rVV10 gives Zr2PbGeS6Se2 (Cm, monoclinic) (remark: doubtful: the cell and its end members may not have kept one structure) a ZrGeS3Se–ZrPbS3Se mixing energy (Cmc21 endmembers as reference) of 15.00 meV atom⁻¹. DFT (r2SCAN) predicts that In5GaAsPSb4 (Cm, monoclinic) (ε_[100] = +1%, uniaxial) (remark: without LO-TO splitting) has an ω_max(Γ) of 293 cm⁻¹. SevenNet-l3i5 (machine-learned potential) gives GeSiO4 (Cc, monoclinic) an atomic volume of 16.3 Å³/atom. hybrid DFT (HSE06) predicts that In2AlGaSbAs3 (Cm) has an atomic volume of 27.1 Å³/atom. DFT-PBEsol predicts that W4SiC2P (P-6m2, hexagonal) has a lowest ω_opt(Γ) (< 0 if imaginary) of 56.37 cm⁻¹. DFT (r2SCAN) predicts that Sr2PtAgN (P4/mmm, tetragonal) has a formation energy per atom of -0.58 eV per atom. DFT-PBEsol gives NiSi (Pmmn) a DOS near E_F (about ±0.2 eV) of 0.277 states/eV per atom, an average band velocity magnitude at E_F of 5.831 10⁵ m/s, a polycrystalline shear modulus in the Voigt-Reuss-Hill approximation of 78.31 GPa, an E_VRH of 206.5 GPa, an isotropic Poisson ratio (VRH) of 0.319 and a v_L (polycrystal) of 6.790 km s⁻¹. In the lab, NiSi (Pnma) shows a Young's modulus of 132 GPa (average for polycrystalline thin film). r2SCAN+D3(BJ) predicts that alpha-As2Te3 (C2/m) (-4.5% uniaxial strain along [001], other dimensions held) has an avg. NN distance r_NN of 2.712 Å, a d_min(Te–first shell) of 2.641 Å and a longest center-to-vertex distance in the Te coordination polyhedron of 3.175 Å. hybrid DFT (HSE06) gives TaZnAl (P4/nmm, tetragonal) (lattice fixed to that of TaAuAl) a DOS near E_F (about ±0.2 eV) of 0.365 states/eV per atom. DFT (r2SCAN) predicts that HfZnGa2 (P4/mmm, tetragonal) has a computed band gap E_g of 0.00 eV. DFT (r2SCAN) gives Si (C2/m, monoclinic) (at p = 2 GPa) an a of 13.71 Å, a unit cell dimension b of 3.819 Å, a c of 6.295 Å, a ρ of 2.280 g/cm3, an avg. NN distance r_NN of 2.323 Å and a d_min(Si–first shell) of 2.303 Å. Measurements on Si (Fd-3m) at ambient pressure find a density of 2329 kg/m³ (293 K). PBE0 gives Al4AsSb3 (P3m1) (-1.5% uniaxial strain along [0001]) a computed minimum direct band gap of 1.530 eV.